DFT results

Crystal & Symmetry & Case & Theory & Surface energy per unit area [J/m²] \\
\hline
SnAuSb(001) surface & Pbca, no. 61 & 6.6 Å film & DFT (PBEsol) & 0.43 \\
BaIrNiAs2 & I-4m2 & (100) surface, 8.0 Å film & r2SCAN+rVV10 & 0.83 \\